{"formula": "CaB2SiO6", "sg": "R-3, no. 148", "xc": "GGA-PBEsol", "calculated VBM–CBM gap [eV]": 5.8}
{"formula": "BaPb3O4", "sg": "I4mm", "case": "on the lattice of SrPb3O4", "xc": "DD-RSH-CAM", "calculated VBM–CBM gap [eV]": 3.3}
{"formula": "MgGa2Te2Se2", "sg": "C2", "xc": "RS-DDH", "calculated VBM–CBM gap [eV]": 2.4}
{"formula": "CaZnSbH", "sg": "P3m1, no. 156", "xc": "r2SCAN meta-GGA", "calculated VBM–CBM gap [eV]": 1.3}
{"formula": "ZnSiN2", "sg": "I-42d", "case": "at 4.5 GPa", "xc": "TASK", "calculated VBM–CBM gap [eV]": 4.4}
{"formula": "K2LuAlO4", "sg": "P2/m, no. 10", "xc": "GGA-PBEsol", "calculated VBM–CBM gap [eV]": 3.1}
{"formula": "1T-SnSe2", "case": "at a pressure of 2 GPa", "xc": "LDA (VWN)", "calculated VBM–CBM gap [eV]": 0.3, "experimental value": "SnSe2 (P-3m1) at ambient pressure: band gap = 1.0 eV"}
{"formula": "MgLa2SiO6", "sg": "C2/m, no. 12", "xc": "MS1", "calculated VBM–CBM gap [eV]": 4.3}